DFT results

Task: estimate the HSE06+D3(BJ) + transition-state theory with a kT/h prefactor result for a regular Al-Sn bond near the interface of amorphous Al2O3 on SnO(001) (0.7 Å into the SnO from interface 1, total charge 0, reaction: Al-Sn + HF → Al-F + H-Sn) (remark: one path at one site in one model; may include a change elsewhere in the stack; more than one step, with one saddle converged; not checked against measurements).
Answer: log10(k_f/s⁻¹) with zero-point energy correction at 125 °C -5.7 and log10(k_f/s⁻¹) with zero-point energy correction at 400 °C 2.1

Q: What does RPBE + transition-state theory with a kT/h prefactor give for a dangling bond of Si3≡Si• type near the Si(001)/HfO2 interface (0.6 Å into the Si from interface 1, the upper (001) face of Si against HfO2, total charge 0, reaction: Si-H + H′2 → Si-H′ + HH′) (remark: one path at one site in one model; an end point may not be fully relaxed; more than one step, with one saddle converged; the same calculation in HSE06 missed its lab check)?
A: The log10(k_f/s⁻¹) with zero-point energy correction at 125 °C is -11.7, the log10(k_f/s⁻¹) with zero-point energy correction at 400 °C is -1.4, the decadic logarithm of the ZPVE-corrected rate constant of the reverse reaction in s⁻¹ at 125 °C is -11.5 and the decadic logarithm of the ZPVE-corrected rate constant of the reverse reaction in s⁻¹ at 400 °C is -1.3.

Task: estimate the HSE06 + transition-state theory with a kT/h prefactor result for an O vacancy near the interface of amorphous Al2O3 on amorphous SiO2 (2.6 Å into the amorphous Al2O3 from interface 1, total charge 0, reaction: the O vacancy + H2 → 2 H on its cations) (remark: one path at one site in one model; not checked against measurements).
Answer: log10(k_f/s⁻¹) with zero-point energy correction at 125 °C 9.4, log10(k_f/s⁻¹) with zero-point energy correction at 400 °C 11.1, decadic logarithm of the ZPVE-corrected rate constant of the reverse reaction in s⁻¹ at 125 °C -16.4 and decadic logarithm of the ZPVE-corrected rate constant of the reverse reaction in s⁻¹ at 400 °C -4.2

Task: estimate the r²SCAN+rVV10 + transition-state theory with a kT/h prefactor result for a Si dangling bond (back-bonded to two Ge and one O) near the HfO2/SiO2/Si0.75Ge0.25(001) interface with Si0.75Ge0.25 strained to Si (0.4 Å into the Si0.75Ge0.25 from interface 4, the lower (001) face of Si0.75Ge0.25 against SiO2, total charge 0, reaction: Si-H + H2S → Si-SH + H2) (remark: one path at one site in one model; not checked against measurements).
Answer: log10(k_f/s⁻¹) with zero-point energy correction at 125 °C -4.8 and log10(k_f/s⁻¹) with zero-point energy correction at 400 °C 2.7

Q: What does HSE06 + transition-state theory with a kT/h prefactor give for a C dangling bond (backed by three Si) near the interface of SiO2 on the polar faces of 4H-SiC (model 3) (0.7 Å into the 4H-SiC from interface 2, the C face, (000-1), of 4H-SiC against SiO2, total charge 0, reaction: C-H → bare C + H in a nearby bond) (remark: one path at one site in one model; the bonds that change differ from those named; this method missed its lab check)?
A: The log10(k_f/s⁻¹) with zero-point energy correction at 125 °C is -32.4, the log10(k_f/s⁻¹) with zero-point energy correction at 400 °C is -13.7, the decadic logarithm of the ZPVE-corrected rate constant of the reverse reaction in s⁻¹ at 125 °C is 10.4 and the decadic logarithm of the ZPVE-corrected rate constant of the reverse reaction in s⁻¹ at 400 °C is 11.6.

Q: What does r²SCAN + transition-state theory with a kT/h prefactor give for a Si•(Si₂Ge) dangling bond near the SiO2/Si0.5Ge0.5(001) interface with the Si0.5Ge0.5 held to the Si in-plane lattice (0.8 Å into the Si0.5Ge0.5 from interface 2, total charge +1, reaction: Si-H + H in a bond of the channel → bare Si + H2) (remark: one path at one site in one model; the reactants have a lower arrangement; the same calculation in HSE06 missed its lab check)?
A: The log10(k_f/s⁻¹) with zero-point energy correction at 125 °C is 3.7 and the log10(k_f/s⁻¹) with zero-point energy correction at 400 °C is 7.7.

Task: estimate the r²SCAN + transition-state theory with a kT/h prefactor result for a normal As-As bond close to the interface between Al2O3 and the As-terminated GaAs(001) surface (1.0 Å into the GaAs from interface 1, the upper As-terminated (001) face of GaAs against Al2O3, total charge 0, reaction: among the atoms of As-As + HF, a step that breaks As-H and forms As-H) (remark: one path at one site in one model; a more direct path may be much lower; not checked against measurements).
Answer: log10(k_f/s⁻¹) with zero-point energy correction at 125 °C -8.4, log10(k_f/s⁻¹) with zero-point energy correction at 400 °C 0.5, decadic logarithm of the ZPVE-corrected rate constant of the reverse reaction in s⁻¹ at 125 °C -1.2 and decadic logarithm of the ZPVE-corrected rate constant of the reverse reaction in s⁻¹ at 400 °C 4.8

Task: estimate the HISS + transition-state theory with a kT/h prefactor result for a normal Si-O bond in the near-interface region of SiO2 on the polar faces of Al0.25Ga0.75N (1.6 Å into the amorphous SiO2 from interface 1, the metal face, (0001), of Al0.25Ga0.75N against SiO2, total charge 0, reaction: Si-O + H2O → Si-OH + H-O) (remark: one path at one site in one model; the molecule starts bonded to another atom; may include a change elsewhere in the stack; not checked against measurements).
Answer: log10(k_f/s⁻¹) with zero-point energy correction at 125 °C -12.4 and log10(k_f/s⁻¹) with zero-point energy correction at 400 °C -1.8